bare monoclinic-phase HfO2 (001) substrate, surface Hf atom (bonded to 4 O, and to 2 F of the adsorbate; 0.8 Å below the adsorbate-free surface's top heavy atom) beside reacted BF3 (split into BF2 (on Hf and O) and F (on Hf)), surface concentration Γ = 0.95 nm⁻² by r2SCAN ΔSCF on r2SCAN+rVV10 geometries (remark: its lab check passed, but had no case like this; the surface is metastable, as it has a lower form; its calibration, in a metal, may not carry over; other products may be lower; less sure for a transition metal in a compound) → binding energy Eb of the hafnium 4f7/2 level with respect to the vacuum level of the surface without adsorbates (calibrated to one measured line) 22.39 eV